tetragonal Y2RuAgC (P4/mmm), S_C, 1-in-6 replacement / HSE06 / near-Fermi-level density of states (DOS, window half-width ≈ 0.4 eV) 0.346 states/eV per atom
TiNbMo2N4 (P-6m2), neutral Nb vacancy, 32-atom cell / HSE06 / near-Fermi-level density of states (DOS, window half-width ≈ 0.4 eV) 0.406 states/eV per atom
tetragonal Ta3Nb4 (I4/mmm), Mo_Ta (site 1 of 2), 1-in-15 replacement / r2SCAN+SOC / near-Fermi-level density of states (DOS, window half-width ≈ 0.4 eV) 1.300 states/eV per atom
cubic NbIr3 (Pm-3m), Pb_Ir, 1-in-24 replacement / r2SCAN+SOC / near-Fermi-level density of states (DOS, window half-width ≈ 0.4 eV) 0.400 states/eV per atom
Ni5ZnAl2 (Cmmm), neutral Ni vacancy (site 3 of 3), 32-atom cell / PBEsol / near-Fermi-level density of states (DOS, window half-width ≈ 0.4 eV) 0.468 states/eV per atom
Zr3Pt2AuAl3 (P31m), neutral Au-on-Al antisite, 54-atom cell / BLYP / near-Fermi-level density of states (DOS, window half-width ≈ 0.4 eV) 0.572 states/eV per atom
Ba3MgY3Se8 (R-3m), neutral Y vacancy, 30-atom cell / r2SCAN+SOC / near-Fermi-level density of states (DOS, window half-width ≈ 0.4 eV) 0.286 states/eV per atom
Ta2WRu9 (P4/mmm), neutral Ru vacancy (site 1 of 4), 48-atom cell / GAM / near-Fermi-level density of states (DOS, window half-width ≈ 0.4 eV) 1.109 states/eV per atom
cubic ScZrIrAg (F-43m) / mBEEF / near-Fermi-level density of states (DOS, window half-width ≈ 0.4 eV) 0.682 states/eV per atom
Y5ZrN6 (C2/m), C substituting for N (site 1 of 2), 1 in 18 / r2SCAN+D3(BJ) / near-Fermi-level density of states (DOS, window half-width ≈ 0.4 eV) 0.102 states/eV per atom
Sc2HfPd3Ge3 (Amm2), neutral Ge-on-Sc antisite, 36-atom cell / PBEsol / near-Fermi-level density of states (DOS, window half-width ≈ 0.4 eV) 0.509 states/eV per atom
monoclinic AuCu3Al2 (C2/c), Hg_Au, 1-in-8 replacement / GAM / near-Fermi-level density of states (DOS, window half-width ≈ 0.4 eV) 0.238 states/eV per atom
Ca2Ir2GaAl (C2/c), Au substituting for Ir, 1 in 8 / r2SCAN / near-Fermi-level density of states (DOS, window half-width ≈ 0.4 eV) 0.406 states/eV per atom
VAu6Ag (P4/mmm), neutral Au vacancy (next to 8 Au and 4 V), 32-atom cell / HSE06 (remark: doubtful: the cells may be in different spin or electronic states, so their differences needn't come from the stated change) / near-Fermi-level density of states (DOS, window half-width ≈ 0.4 eV) 0.337 states/eV per atom / max. atomic spin moment ms 2.667 μB
SrTiVO5 (C2/c), Rb substituting for Sr, 1 in 4 / r2SCAN+D3(BJ)-ATM (remark: doubtful: the cells may differ in a second way, such as a distortion that only some of them made, so their differences needn't come from the stated change) / near-Fermi-level density of states (DOS, window half-width ≈ 0.4 eV) 0.140 states/eV per atom / spin polarisation near the Fermi level 91.36 % / max. atomic spin moment ms 0.987 μB
trigonal Ca3Al4Sn2 (P31m), As_Sn, 1-in-6 replacement / OFR2 / near-Fermi-level density of states (DOS, window half-width ≈ 0.4 eV) 0.336 states/eV per atom